Q: What does a fit to the RPA's screening (on r²SCAN's bands) give for orthorhombic Cs2FO4SrTa in No. 63?
A: The range-separation parameter is 1.31 Å⁻¹.

Task: estimate the a fit to the RPA's screening (on r²SCAN's bands) result for LiZn2PSe in R3m.
Answer: range-separation parameter 1.24 Å⁻¹

Q: What does a fit to the RPA's screening (on r²SCAN's bands) give for rhombohedral BiLiSe2 in No. 166?
A: The range-separation parameter is 1.18 Å⁻¹.

Q: What does a fit to the RPA's screening (on r²SCAN's bands) give for LaBN2 in P-1?
A: The range-separation parameter is 1.41 Å⁻¹.

Q: What does a fit to the RPA's screening (on r²SCAN's bands) give for tetragonal BaBe4CaN4 in No. 125?
A: The range-separation parameter is 1.35 Å⁻¹.

Task: estimate the a fit to the RPA's screening (on r²SCAN's bands) result for triclinic InO14P2Sb3 in No. 1.
Answer: range-separation parameter 1.42 Å⁻¹

Task: estimate the a fit to the RPA's screening (on r²SCAN's bands) result for monoclinic C4N8O12SeTeY12 in No. 10.
Answer: range-separation parameter 1.34 Å⁻¹

Q: What does a fit to the RPA's screening (on r²SCAN's bands) give for monoclinic CsFO2Te in No. 14?
A: The range-separation parameter is 1.27 Å⁻¹.

Task: estimate the a fit to the RPA's screening (on r²SCAN's bands) result for cubic NaSbTe2 in No. 227.
Answer: range-separation parameter 1.12 Å⁻¹

Task: estimate the a fit to the RPA's screening (on r²SCAN's bands) result for tetragonal ordered In0.5Ga0.5P in No. 112.
Answer: range-separation parameter 1.21 Å⁻¹

Q: What does a fit to the RPA's screening (on r²SCAN's bands) give for orthorhombic AsCd3I3 in No. 36?
A: The range-separation parameter is 1.12 Å⁻¹.

Task: estimate the a fit to the RPA's screening (on r²SCAN's bands) result for alpha-Bi2O5Se.
Answer: range-separation parameter 1.29 Å⁻¹